First-principles data

PET-MAD-S 1.6 (machine-learned potential) predicts that the (001) facet of SSnTe (#216) (11.3-Å-thick slab) has a surface energy σ of 0.23 J m⁻².

vdW-DF-C09 gives the (11-20) surface of InAlSbAs (P3m1) (15.3 Å film) (remark: doubtful: it includes the strain energy of another functional's geometry) a surface energy σ of 0.63 J m⁻².

LDA gives the (100) facet of CoNi2Si6 (#71) (5.7-Å-thick slab) (remark: doubtful: it includes the strain energy of another functional's geometry) a surface energy σ of 1.92 J m⁻².

BLYP predicts that the (11-20) facet of BiPdPtSb (#156) (8.4-Å-thick slab) (remark: doubtful: it includes the strain energy of another functional's geometry) has a surface energy σ of 0.35 J m⁻².

r2SCAN gives the (0001) facet of beta-N4Si3 (5.9-Å-thick slab) (remark: doubtful: it includes the strain energy of another functional's geometry) a surface energy σ of 2.89 J m⁻². In experiments on N4Si3 (phase not stated), the mean surface energy is 1.8 J/m² (clean powder).

PET-OMAD-S (machine-learned potential) predicts that the (11-20) facet of B2NP (#160) (4.4-Å-thick slab) has a surface energy σ of 1.15 J m⁻².

PET-MAD-S 1.6 (machine-learned potential) gives the (110) facet of rock-salt PbSe (#225) (6.4-Å-thick slab) a surface energy σ of 0.60 J m⁻².

MACE-MPA-0+D3(BJ) (machine-learned potential) predicts that the (100) facet of GaO3Sc (#12) (12.7-Å-thick slab) has a surface energy σ of 0.83 J m⁻².